| formula | symmetry | system | functional | distance from the Si atom to its nearest neighbour, Al (charge +2) [Å] |
|---|---|---|---|---|
| ordered AlSb₀.₇₅As₀.₂₅ | P-43m, #215 | interstitial Si atom, an ordered alloy | r2SCAN+rVV10 | 2.87 |